Simulation summary

In₂SbTe in P4/mmm, tetragonal / r2SCAN+rVV10 / modulus of elasticity in shear: 29 GPa / E-modulus: 75 GPa
iridium trifluoride (IrF₃) in R3̄c, rhombohedral / HSE06 / calculated direct band gap: 3.45 eV
Nd₂SeS₂ in Pnma, orthorhombic / HSE06+D3 (remark: 4f moments left out) / net spin moment: 0.00 μB/atom
AlMnSm₂O₆ in P2₁/c, monoclinic / r2SCAN+U (remark: 4f moments left out) / net spin moment: 0.00 μB/atom